Calculated properties

baddeleyite-type hafnium dioxide, Mg substitutional on Hf paired with a Sc substitutional on Hf by PBE0 (remark: the host may rearrange around Mg_Hf–Sc_Hf(+1); the host may rearrange around Mg_Hf(+1)) → E$_{b}$ for Mg$_{\mathrm{Hf}}^{1+}$ + Sc$_{\mathrm{Hf}}^{0}$ -> (Mg$_{\mathrm{Hf}}$–Sc$_{\mathrm{Hf}}$)$^{1+}$ (> 0 is attractive) 0.57 eV